We ran PBEsol on zinc at the indium position in La4InTe3 (I4/mmm) (1 of 4 replaced) and found that its average DOS within approximately ±0.4 eV of the Fermi level is 0.568 states/eV per atom.
We ran LDA on a neutral Ga vacancy (site 1 of 4) in La2AgGa10 (C2/m) (26-atom cell) (remark: doubtful: the k-mesh, or the interpolation on it, may be too coarse) and found that its average DOS within approximately ±0.4 eV of the Fermi level is 0.324 states/eV per atom.
When a neutral magnesium vacancy defect (next to 10 Mg and 2 Zn) in Mg14ZnSi (P-6m2) (32-atom simulation cell) is calculated with r²SCAN, the average DOS within approximately ±0.4 eV of the Fermi level is 0.369 states/eV per atom.
When a neutral C interstitial in Hf3Ti2W3C4 (P3m1) (48-atom cell) is calculated with r²SCAN (remark: doubtful: the cells may differ in a second way, such as a distortion that only some of them made, so their differences needn't come from the stated change), the average DOS within approximately ±0.4 eV of the Fermi level is 0.624 states/eV per atom.
When chlorine at the selenium position (site 1 of 2) in 3R-niobium(IV) selenide (1 of 32 replaced) is calculated with r²SCAN+D3(BJ) (remark: doubtful: the cells may differ in a second way, such as a distortion that only some of them made, so their differences needn't come from the stated change), the average DOS within approximately ±0.4 eV of the Fermi level is 0.612 states/eV per atom.
We ran r²SCAN on sulfur at the nitrogen position (site 4 of 4) in In5N4P (Cm) (1 of 12 replaced) and found that its average DOS within approximately ±0.4 eV of the Fermi level is 0.087 states/eV per atom.
When L10 VIr is calculated with rev-vdW-DF2, the average DOS within approximately ±0.4 eV of the Fermi level is 1.077 states/eV per atom.
When zinc at the silicon position in SrAgCuSi2 (I-4m2) (1 of 10 replaced) is calculated with HSE06, the average DOS within approximately ±0.4 eV of the Fermi level is 0.281 states/eV per atom.